Simulation summary

| Formula | Space group | System | Method | Result |
|---|---|---|---|---|
| K2CoS2 | Ibam | - | r2SCAN+rVV10 | volume 25.1 Å^3/atom |
| Na2FeF4 | Pbam, No. 55 | transition: Curie | r2SCAN+U fit to orders | paramagnetic Curie temperature θp by total-energy mapping of magnetic orders 7 K |